DFT results

When the recoil ejection of HfF3 from the surface of fluorinated (001) surface of monoclinic HfO2, 7.6 bridging F per nm², with 0.9 O per nm² subsequently replaced by 2 F each (kick along the outward normal to the group HfF3 as a whole with ligands that it shared with its neighbours, which has 4 Hf-O and 3 F-Hf bonds to the surface and whose Hf lies 2.30 Å below the highest atom, 1.06 nm² cell at 0 K) is calculated with DFT-r2SCAN (remark: not checked against measurements), the energy required to fully detach neutral HfF3 without re-optimisation of either fragment is 15.99 eV.